| Compound | System | Functional | Remark | +4/+3 trap level above the valence band edge of 4H-SiC [eV] | +3/+2 trap level above the valence band edge of 4H-SiC [eV] |
|---|---|---|---|---|---|
| B on C's site with added H near the interface of SiO2 on 4H-SiC(11-20) | 2.2 Å into the 4H-SiC from interface 1 | HSE06 | one site in one model; one charge is only metastable; the passivant doesn't stay bonded at the defect; includes a wider rearrangement of the stack; its depth differs with its charge; this method missed its lab check | -0.26 | -0.10 |